Calculated properties

With DD-r2SCAN, we obtain for S on N's site next to Ti on Al's site in wurtzite AlN (P63mc) (in its lowest form at each charge) (remark: the pair may not be bound; not checked against measurements) a relaxation volume (charge +2, Fermi level at the valence band top) of 14.6 Å³, a relaxation volume (charge +2, Fermi level at the conduction band bottom) of 28.6 Å³, a slope of the formation energy with tensile biaxial strain in the (001) plane (charge +2, Fermi level at the valence band top) of -194 meV/% and a slope of the formation energy with tensile strain under uniaxial stress along [100] (charge +2, Fermi level at the valence band top) of -69 meV/%.

With DD-RSH-CAM, we obtain for a Pb-for-Mg substitution in ordered Mg0.5Zn0.5Se (P-4m2, no. 115) (an ordered alloy) a zero phonon line (electron capture at charge +1) of 2.07 eV, a relaxation energy (electron capture at charge +1) of 0.44 eV, a mean phonon energy (electron capture at charge +1) of 25 meV, a lower bound on the Huang Rhys factor (electron capture at charge +1) of 17.4, a classical barrier to nonradiative capture (electron capture at charge +1) of 1.51 eV and an emission peak if radiative (electron capture at charge +1) of 1.63 eV.

Calculations on a substitutional Ag dopant in diamond-cubic germanium (Fd-3m, no. 227) (in its lowest form at each charge) with HSE06 (remark: the spin is unsure) yield a change in formation energy at a hydrostatic volume change of -1.5% (charge 0) of 45 meV, a change in formation energy at a hydrostatic volume change of +1.5% (charge 0) of -45 meV, a change in formation energy at -1% strain under uniaxial stress along [110] in the most favourable orientation (charge 0) of 16 meV and a change in formation energy at +1% strain under uniaxial stress along [110] in the most favourable orientation (charge 0) of -22 meV.

Calculations on outward diffusion of B at the Al/Co-terminated CoAl(110) surface (1.5 B atoms/nm², from its most stable site 2.15 to 4.3 Å deep to that up to 2.15 Å deep) with RPBE on rescaled rev-vdW-DF2 geometries (remark: not checked against measurements; a whole plane shifted sideways, so it may depend on the slab's size; not the effective barrier, as the route passes a lower minimum that would trap the atom) yield an energy of the saddle point relative to the starting site (without zero-point energy) of 0.60 eV.

With r2SCAN + defect scattering theory, we obtain for a complex of an interstitial C atom and a missing Os atom in OsSi (osmium monosilicide) (Pm-3m, no. 221) (remark: not checked against measurements; spin-orbit coupling would change it) a residual resistivity in the dilute limit of 19.4 μΩ cm per at.%.

Calculations on a Ta atom (bonded to 5 N) of intact adsorbed Ta(NMe2)5 on bare C54-TiSi2(001) (coverage 0.64 per nm²) with PBEsol ΔSCF on r2SCAN+rVV10 geometries (remark: its lab check passed, but had no case like this; the thin slab distorts; the surface is metastable, as it has a lower form; its calibration, in a metal, may not carry over; at best metastable, as a reacted form is lower; a charge-transfer final state, so the main line may lie higher; less sure for a transition metal in a compound) yield a core-level Ta 4f7/2 binding energy (from the Fermi level, calibrated to one measured line) of 24.48 eV.

With ωB97X-D3(BJ), we obtain for gaseous Co(CO)2(NO)(py)⁻ (doublet, in loosely held pieces, anion of: dicarbonyl(nitrosyl)(pyridine)cobalt) a shortest Co-C distance of 1.763 Å and a shortest Co-N distance of 1.708 Å.

With B3LYP-D4/C-PCM, we obtain for the first transition state in the aqueous cleavage of the Si-H bond of Si(OH)3-H by OH⁻ with N(CH3)4⁺ (3 further explicit waters, etchant at 1 mol/L, its parts already together, associative path; at this point: Si-O forms) a Si-H distance (bond to the leaving group) of 1.470 Å, a magnitude of the imaginary frequency of 161 cm-1, a Si-O distance (forming bond) of 2.411 Å and an angle between the forming bond and the bond to the leaving group of 78 degrees.

Calculations on Zr_Co in CoSi(100) (Co/Si-terminated, site depth 0.1 Å) with BEEF-vdW on rescaled rev-vdW-DF2 geometries (remark: the same calculation in rev-vdW-DF2 missed its lab check on pure metals; the clean slab may be magnetic) yield a substitution energy (Zr taken from solid Zr, Co returned to ferromagnetic solid Co) of 0.24 eV.

Calculations on the reaction Sb (adatom) + As (top layer) → Sb (top layer) + As (adatom) (incorporation of an adatom) on clean InAs (110) facet (1.57 nm² cell) with r2SCAN+rVV10 yield a Bader charge of the Sb atom (as an adatom) of -0.04 e and a Bader charge of the Sb atom (in the top layer) of -0.37 e.

Calculations on the dissociation step *Pt(PF3)2 → *Pt(PF3) + *PF3 on the (111) facet of Pt with optB88-vdW//rev-vdW-DF2 (remark: the same calculation in rev-vdW-DF2 missed its lab check; the barrier may be far too high, as the top wasn't joined to the reactant; no saddle, as the path falls straight to the products) yield an energy of the proposed path's top above the adsorbed reactant of 0.36 eV.

With r2SCAN, we obtain for an In atom (neighbours O at 2.10, 2.19, 2.20 and 2.39 Å; H at 1.75 Å; nearest metal In at 3.41 Å; 1.75 Å from the defect) at an O vacancy with one H 2.8 Å away (charge -1; as H on metal; the missing O was bonded to 4 In; the metals nearest to the vacant site are In at 1.8 Å, In at 2.1 Å, In at 2.1 Å, In at 2.6 Å and In at 3.7 Å) in amorphous In2O3 (remark: such values missed their lab check, which had only other elements; a learned potential made the glass; it may ionize in a larger cell; metals trap two of the electrons, and in HSE06 such forms are almost never as stable as charge +1; the sign means little, as η is near 1) a quadrupole coupling C_Q of ¹¹⁵In of -442 MHz and a field-gradient asymmetry η of 0.92.

With HSE06 on r2SCAN geometries, we obtain for an O atom (bonded to 1 Ga and 2 Zn; 2.92 Å from the defect) at an O vacancy holding two H (charge 0; as two H on metals; the missing O was bonded to 1 Ga and 2 Zn; nearest metals Ga at 1.8 Å, Zn at 2.0 Å, Zn at 2.1 Å, Zn at 2.8 Å and Zn at 3.7 Å) in amorphous Ga-Zn oxide (Ga:Zn = 1:1) (remark: such values missed their lab check; a learned potential made the glass) a quadrupole coupling C_Q of ¹⁷O of 3.79 MHz.

Calculations on Cd on Al's site in α-Al2O3 (R-3c) (charge +1, spin 1, about C3 symmetry, nucleus: O with 4 Al at 1.85 to 2.00 Å, 3.81 Å from the atom with the most spin, mean of 3 alike) with PBEsol on HSE06 geometries yield an isotropic ¹⁷O hyperfine coupling a of -2.77 MHz, an axial ¹⁷O hyperfine coupling b (A∥ = a + 2b) of -3.41 MHz, a quadrupole coupling eQVzz/h of ¹⁷O of 2.07 MHz and a net spin on the atom (in its Voronoi cell) of 0.041 electrons.

With r2SCAN+rVV10, we obtain for antipolar orthorhombic (Pbca) HfO2 with N on 3.12% of the anion sites and H on 3.12% of the anion sites (stress-free, Hf32O60N2H2 cell) a volume per cation site of 32.96 Å³.

With ωB97M-V//ωB97X-D3(BJ), we obtain for the bimolecular gas-phase exchange Sn(CH3)4 + SiH2Cl2 → Sn(CH3)3Cl + SiH2ClCH3 (remark: not checked against measurements) a reaction enthalpy at 298 K of -42.7 kJ/mol, a Gibbs energy of reaction at 100 °C and 1 bar of -48.0 kJ/mol, a Gibbs energy of reaction at 200 °C and 1 bar of -49.5 kJ/mol, a Gibbs energy of reaction at 300 °C and 1 bar of -50.9 kJ/mol and a Gibbs energy of reaction at 400 °C and 1 bar of -52.3 kJ/mol.

Calculations on a complex of a N-for-O substitution and a Sr-for-Hf substitution in ordered Hf0.5Zr0.5O2 (Pc, no. 7) (polar orthorhombic phase, Hf and Zr in alternate (001) planes, charge +2, spin 1/2, on the O site with 2 Hf and 1 Zr at a mean 2.11 Å, about C1 symmetry, nucleus: Zr with 7 O at 2.05 to 2.44 Å, 3.3 Å from the atom with the most spin) with DD-PBE0 on HSE06 geometries (remark: the isotropic part is numerically unsure by about 3 MHz; the isotropic part lacks core polarization) yield an isotropic ⁹¹Zr hyperfine coupling a of -14.5 MHz.

With ωB97M-V//ωB97X-D3(BJ), we obtain for the gas-phase insertion TaH3Cp2 + SiF2 → TaH2(SiHF2)Cp2 (remark: this method missed its lab check on activation energies) an activation enthalpy at 298 K (from separated reactants, singlet path) of -10.1 kJ/mol.

With PBEsol on HSE06 geometries, we obtain for a complex of a substitutional Al dopant and a substitutional Te dopant in silicon-I (charge 0, spin 1/2, about C3v symmetry, nucleus: Te with 3 Si at 2.62 Å and 1 Al at 2.69 Å, part of the defect, 2.62 Å from the atom with the most spin) (remark: the cell is far too small for this state) a net spin on the atom (in its Voronoi cell) of 0.028 electrons.

Calculations on Sn-doped α-Ga2O3 (R-3c) with 6.25% of the Ga sites substituted (2.6×10²¹ cm⁻³) (periodic array of neutral dopants, at the undoped r2SCAN lattice, no spin-orbit coupling) with HSE06 on r2SCAN geometries (remark: not checked against measurements) yield a Fermi level above the conduction band edge (undoped host with as many electrons in jellium) of 1.926 eV.

With TASK, we obtain for oxygen-vacancy–hydrogen complex near the interface of an amorphous HfO2 film on amorphous SiO2 (2.0 Å into the amorphous HfO2 from interface 1) (remark: one site in one model; one charge is only metastable; the glass itself may hold the carrier; the passivant doesn't stay bonded at the defect; a nearby site is lower; a lower state of another sort isn't counted; the same calculation in HSE06 missed its lab check) a transition level above valence band of amorphous HfO2 (+2/+1) of -0.03 eV.

Calculations on a lattice As atom given an initial recoil energy in AlAs (aluminum arsenide) (F-43m, no. 216) (bonded to 4 Al, 144-atom cell at 0 K, kicked about 3° off [-1-1-1], 3° from pointing at a bonded neighbour, on a line that passes 0.1 Å from the Al atom 2.5 Å ahead) with r2SCAN molecular dynamics (remark: not checked against measurements; from the kinematics of one head-on collision with a free atom) yield a minimum Xe ion energy to give the threshold recoil (for any lasting damage) of 12.3 eV and a minimum electron energy to give the threshold recoil (for any lasting damage) of 301 keV.

Calculations on Cl trapped at a vacancy of Si in Mo3Si (Pm-3n) (Cl next to 12 Mo, including the vacancy's formation, Cl taken from Cl2 gas, removed Si referred to the pure element) with r2SCAN (remark: not checked against measurements) yield a solution energy (without zero-point energy) of 5.13 eV and a solution energy (with zero-point energy) of 5.14 eV.

With r2SCAN+rVV10, we obtain for the etch step *Ga + *NH2 + HCl(g) + H2O(g) → *Ga-Cl + H2O(g) + NH3(g) (HCl turning NH2 into NH3, with H2O as the proton's relay) on GaN(10-10) surface with one NH2 on every surface Ga atom and one H on every surface N atom (0.99 nm² cell) (remark: the saddle covers only a later part of the step) a zero-point correction to the activation barrier (from the start of the path) of 0.00 eV and a zero-point correction to the transition-state energy (relative to the separated reactants) of 0.25 eV.